DFT results

| Compound | Space group | Case | Functional | Remark | Result | observed |
|---|---|---|---|---|---|---|
| Li₁₆FeTi₆NbSi₈O₃₉(O₂) | Pm, monoclinic | - | r²SCAN | - | magnetic moment 0.00 μB per atom | - |
| copper ruthenium telluride (Cu₂RuTe₃) | Cm, monoclinic | - | r²SCAN+rVV10 | - | magnetic moment 0.00 μB per atom | - |
| WAsO₄ | P1, triclinic | - | r²SCAN+rVV10 | - | E_f -1.87 eV/atom | - |
| titanium tin tungsten oxide (TiSnWO₇) | P2₁/c, monoclinic | - | r²SCAN+rVV10 | - | volume 11.5 Å³ per atom | - |
| Ta3N5 | Cmcm | (110) surface | r²SCAN | - | surface energy 1.24 J/m2 | - |
| MgBO2F | Cmc21 | - | G₀W₀@r²SCAN, before the exciton | - | theoretical QP gap E_g (G₀W₀, no e–h interaction) 8.68 eV | - |
| half-Heusler ScNiSb | F4̄3m, cubic | - | r²SCAN | - | E_f -0.99 eV/atom | - |
| Pd-Cu compound PdCu₄ | P4₂/m, tetragonal | - | PBEsol+DMFT at 600 K with a fixed double counting | - | minimum of the magnetic-ion character at the VBM and at the CBM (DMFT, 0 if gapless or if the gap is set by a wide band) 0.00 % | - |
| calcium yttrium antimonide (Ca₃Y₂Sb₄) | P4₁2₁2, tetragonal | - | r²SCAN | - | magnetic moment 0.00 μB per atom | - |
| Sm-Co-Be compound SmCo₂Be₂ | I4/mmm, tetragonal | (103)-oriented surface | r²SCAN | - | surface energy 1.61 J/m2 | - |
| nickel scandium telluride (Ni₂Sc₂Te₅) | R3̄m, rhombohedral | - | r²SCAN+rVV10 | - | magnetic moment 0.01 μB per atom | - |
| silver titanium sulfide (Ag₅TiS₄) | P1̄, triclinic | - | r²SCAN+rVV10 | - | ρ 6.33 g cm⁻³; decomposition energy (negative if stable) 28 meV/atom; cohesive energy 3.80 eV/atom; electronic DOS g(E_F) 0.11 per eV per atom | - |
| Sc2Si2N4Se | Pmn21 | - | r²SCAN+rVV10 | - | magnetic moment 0.00 μB per atom | - |
| LiMn2O4 | P213 | - | r²SCAN+U | - | ρ 4.30 g cm⁻³; decomposition energy (negative if stable) 5 meV/atom | LiMn2O4 (spinel, Fd-3m): density 4.2 g/cm³ |
| C14H6N6Se | P21 | - | r²SCAN+D4 | - | theoretical direct band gap 0.87 eV | - |
| yttrium tantalum sulfide (Y₂TaS₅) | Pnma, orthorhombic | - | a learned potential, on a structure that the potential relaxed and DFT didn't | - | V_MLIP (MLIP-relaxed geometry, not DFT-relaxed) 23.86 Å³ per atom; E_f (MLIP energy and geometry, not DFT-relaxed) -1.710 eV/atom; energy relative to competing phases from a machine-learning potential, on a geometry optimized with the potential but not with DFT 258 meV/atom | - |
| Zr-Co-Ag compound ZrCo₂Ag | P4/mmm, tetragonal | - | r²SCAN | - | ρ 9.14 g cm⁻³; decomposition energy (negative if stable) 301 meV/atom; cohesive energy 4.39 eV/atom; electronic DOS g(E_F) 0.35 per eV per atom | - |
| titanium ruthenium silicide (Ti₂RuSi) | R3̄m, rhombohedral | - | r²SCAN | - | E_f -0.64 eV/atom | - |
| BaPd₆TiSe₂S₆ | R3̄, rhombohedral | - | r²SCAN | the magnetic order is undecided | magnetic moment 0.00 μB per atom | - |
| Ga₂O₂(SeO₃) | P1̄, triclinic | - | r²SCAN+rVV10 | - | E_f -1.60 eV/atom | - |
| copper titanium oxide (Cu₂TiO₄) | P2, monoclinic | - | r²SCAN | - | volume 10.6 Å³ per atom | - |
| Li6Cu5AuAs2OCl2 | P4/mmm | - | SCAN | - | volume 14.0 Å³ per atom | - |
| silver mercury indium telluride (AgHg₂InTe₄) | I4̄2m, tetragonal | (102)-oriented surface | r²SCAN+rVV10 | - | surface energy 0.34 J/m2 | - |
| Mn2Fe2Ir2AlB2 | Cmmm | - | r²SCAN | - | E_f -0.46 eV/atom | - |
| gold ruthenium molybdenum oxide (Au₂RuMoO₆) | Pm, monoclinic | - | r²SCAN | - | theoretical band gap 0.00 eV | - |
| lanthanum titanium nitride (LaTiN₂) | P4/nmm, tetragonal | (001)-oriented surface | r²SCAN | - | surface energy 1.36 J/m2 | - |
| TiMo2In | P42/mmc | - | r²SCAN | - | maximum on-site magnetic moment 0.31 μB; saturation magnetization 0.00 T; modulus of the electron spin polarization P(E_F) 0.00 %; min(E_non-FM) − E_FM -5 meV per magnetic atom | - |
| Co-Cu compound Co₃Cu₅ | R3̄m, rhombohedral | - | r²SCAN+DMFT at 600 K with a fixed double counting, paramagnetic | - | PM-state E_gap (DMFT) 0.0 eV; largest single-axis instantaneous local moment from dynamical mean-field theory 1.55 μB; largest screened local moment along one axis from paramagnetic DMFT 0.62 μB | - |
| niobium nitride (Nb₃N₂) | C2/m, monoclinic | - | r²SCAN | - | E_f -1.11 eV/atom | - |
| Ba-La-Ag compound Ba₂LaAg₂ | Pmma, orthorhombic | - | r²SCAN | - | ρ 5.69 g cm⁻³; decomposition energy (negative if stable) 17 meV/atom; cohesive energy 2.95 eV/atom; electronic DOS g(E_F) 0.85 per eV per atom | - |
| magnesium niobium selenide (MgNbSe₃) | P1̄, triclinic | - | r²SCAN+rVV10 | - | magnetic moment 0.00 μB per atom | - |
| copper platinum chromium sulfide (CuPt₃CrS₅) | Imm2, orthorhombic | - | r²SCAN+rVV10 | - | maximum on-site magnetic moment 3.22 μB; saturation magnetization 0.00 T; modulus of the electron spin polarization P(E_F) 0.00 %; min(E_non-FM) − E_FM -88 meV per magnetic atom | - |